Calculated properties

- low quartz (O₂Si), F at an interstitial site paired with a N dopant on an O site, q = -1, S = 1/2, approximately C1 symmetry: DD-PBE0 on HSE06 geometries net spin on all the F atoms 0.07 electrons, net spin on all the N atoms 0.87 electrons, net spin on all the O atoms 0.05 electrons, net spin on all the Si atoms 0.01 electrons